DFT results

At the r²SCAN level, the (10-12) Sr3Mg2Cu2As4 surface (P-3m1) (top layer half a plane of Sr, then Cu) shows an isotropic part of the surface stress tensor (positive for tension) of 0.2 N/m.